Formula  Symmetry  Theory  Result
LaLuIr4  F-43m  DFT (r2SCAN)  bulk modulus 203 GPa
Zn2TiON2  Cmc2_1  DFT (r2SCAN)  volumetric mass density 5.09 g/cc; E_compound − E_competing phases 18 meV atom⁻¹; cohesion energy 4.58 eV atom⁻¹